{"formula": "interstitial H at the interfaces of SiO2 with both polar surfaces of 4H-SiC", "case": "4.7 Å into the 4H-SiC from interface 2, the C face, (000-1), of 4H-SiC against SiO2, bonded to 1 C + 1 Si at charge +1, bonded to 3 Si at charge -1", "xc": "HISS", "remark": "one site in one model; a metastable level in HSE06; the same calculation in HSE06 missed its lab check", "transition level above valence band of 4H-SiC (+1/0) [eV]": 2.75, "transition level above valence band of 4H-SiC (0/-1) [eV]": 1.52}
{"formula": "reaction Ir(EtCp)(cod)* → Ir(cyclo[CCH2CH2CHCHCH2CH2CH])(EtCp)* + H* on Ir(111) precovered with 3.7 NH per nm²", "case": "1.61 nm² cell, cod: 1,5-cyclooctadiene", "xc": "rev-vdW-DF2", "remark": "this method missed its lab check on clean surfaces' barriers; the search may have missed a lower arrangement of the layer; it binds differently on the clean surface", "energy of the transition state less that on the clean surface, both relative to the gas [eV]": 0.36}